Simulation summary

Compound & Space group & Case & Method & Remark & ΔEf [eV] \\
\hline
monoclinic In2Ga2PAs3 & Pm, No. 6 & neutral F interstitial, 32-atom supercell, referenced to the pure elements & r2SCAN+rVV10 & doubtful: it includes the strain energy of another functional's geometry & -2.3 \\
Ca2Pd2Cu4P5 & I4/mmm & neutral Pd vacancy, 26-atom cell, from the pure elements & MS0 & doubtful: it includes the strain energy of another functional's geometry & 0.7 \\
rhombohedral KNaPb2Br6 & R3, No. 146 & neutral vacant Pb site (site 2 of 2), 30-atom supercell, referenced to the pure elements & r2SCAN+rVV10 & doubtful: it includes the strain energy of another functional's geometry & 4.2 \\
monoclinic MgAgF4 & P21/c, No. 14 & neutral O interstitial, 24-atom supercell, referenced to the pure elements & DFT (LDA) & doubtful: it includes the strain energy of another functional's geometry & 1.7 \\
hexagonal Ca5Bi3 & P63/mcm, No. 193 & neutral vacant Bi site, 32-atom simulation cell, Ca-rich chemical potentials & DFT (LDA) & doubtful: it includes the strain energy of another functional's geometry & 1.0 \\
monoclinic Li5NbO5 & C2/c, No. 15 & neutral Nb antisite on the Li site (site 1 of 3), 44-atom supercell, referenced to the pure elements & hybrid DFT (HSE06) & - & 3.6 \\
La6In2Al & P31m & neutral In vacancy, 27-atom cell, from the pure elements & DFT (r2SCAN) & - & 2.0 \\
Zr5Ti3N8 & P2/m & neutral Ti-on-Zr antisite (site 3 of 3), 32-atom cell, from the pure elements & DFT (r2SCAN) & - & 0.2 \\
Y5SnTe4 & I4/m & neutral Y vacancy (next to 2 Sn and 4 Te), 30-atom cell, from the pure elements & WC & doubtful: it includes the strain energy of another functional's geometry & 2.0 \\
monoclinic BiP & P2/m, No. 10 & neutral vacant P site, 32-atom simulation cell, Bi-rich chemical potentials & WC & doubtful: it includes the strain energy of another functional's geometry & 1.4 \\
TiPt3SSe7 & Cm & neutral Pt vacancy (site 2 of 3), 24-atom cell, from the pure elements & r2SCAN+D3(BJ) & - & 3.2 \\
triclinic NaPSe3 & P-1, No. 2 & neutral vacant Se site (site 2 of 3), 30-atom supercell, referenced to the pure elements & SG4 & - & 0.6 \\
rhombohedral Sr2TeBr2 & R-3m, No. 166 & neutral Te antisite on the Br site, 35-atom supercell, referenced to the pure elements & BLYP+D3 & doubtful: it includes the strain energy of another functional's geometry & 3.3 \\
tetragonal Hf2Zr2O & P4/mmm, No. 123 & neutral vacant Hf site (12-fold site), 40-atom supercell, referenced to the pure elements & DFT (PBEsol) & - & 2.8 \\
tetragonal Sc4RuAg & P4/mmm, No. 123 & neutral vacant Sc site (next to 4 Ag and 9 Sc), 24-atom supercell, referenced to the pure elements & r2SCAN+SOC & - & 1.4 \\
tetragonal Co5Se8 & I-4m2, No. 119 & neutral Se antisite on the Co site (4-fold site), 26-atom simulation cell, Se-rich chemical potentials & r2SCAN+rVV10 & - & 1.3 \\
triclinic ScZr4N & P-1, No. 2 & neutral interstitial Zr, 36-atom supercell, referenced to the pure elements & hybrid DFT (HSE06) & doubtful: it includes the strain energy of another functional's geometry & 3.0 \\
orthorhombic Rh5PtAl6 & Cmmm, No. 65 & neutral vacant Al site (next to 6 Al, 2 Pt and 6 Rh), 36-atom supercell, referenced to the pure elements & DFT (r2SCAN) & - & 2.2 \\
ZrIrRhIn & I-4m2 & neutral Rh-on-Zr antisite, 32-atom cell, from the pure elements & BEEF-vdW & doubtful: it includes the strain energy of another functional's geometry & 2.2 \\
rhombohedral OsTlO3 & R-3, No. 148 & neutral Tl antisite on the Os site, 40-atom supercell, referenced to the pure elements & MACE-MPA-0 (machine-learned potential) & - & 0.5 \\
Sr2In2Bi2As & C2/m & neutral In vacancy, 28-atom cell, from the pure elements & DFT (r2SCAN) & - & 0.8 \\
Sr3CaAg4 & P4/mmm & neutral Sr vacancy (site 1 of 3), 32-atom cell, from the pure elements & DFT (PBEsol) & - & 1.5 \\
orthorhombic WTi3O8 & Pmm2, No. 25 & neutral vacant O site (site 4 of 6), 24-atom supercell, referenced to the pure elements & DFT (r2SCAN) & - & 4.8 \\
tetragonal Mg6GaSn & P4/mmm, No. 123 & neutral vacant Mg site (next to 4 Ga and 8 Mg), 32-atom supercell, referenced to the pure elements & DFT (r2SCAN) & - & 0.6 \\
CuGaSn2O6 & R3 & neutral Ga-on-Cu antisite, 40-atom cell, from the pure elements & DFT (PBEsol) & - & -1.4 \\
tetragonal YGaAl6N8 & P-42m, No. 111 & neutral vacant Al site (site 2 of 3), 32-atom supercell, referenced to the pure elements & r2SCAN+D3(BJ) & - & 8.6 \\
tetragonal Cs2AsBr5 & I4mm, No. 107 & neutral vacant Br site (site 2 of 2), 32-atom supercell, referenced to the pure elements & DFT (LDA) & doubtful: it includes the strain energy of another functional's geometry & 2.2 \\
monoclinic Ca3Pt2Ge3 & P21/m, No. 11 & neutral interstitial Pt, 32-atom supercell, referenced to the pure elements & PET-OMAD-S (machine-learned potential) & - & 0.4 \\
Ba3SiO & Imma & neutral O vacancy, 30-atom cell, from the pure elements & r2SCAN+rVV10 & - & 6.7 \\
Zr2Cu2GeSiSb2 & P-4m2 & neutral Cu-on-Zr antisite, 32-atom cell, from the pure elements & DFT (PBEsol) & - & 3.1 \\
In2GaAl3Sb6 & Pmm2 & neutral Al vacancy (site 2 of 2), 48-atom cell, from the pure elements & DFT (PBEsol) & doubtful & 2.1 \\
trigonal GaAlSeS & P3m1, No. 156 & neutral S antisite on the Se site, 36-atom supercell, referenced to the pure elements & r2SCAN+D3(BJ) & - & -0.4 \\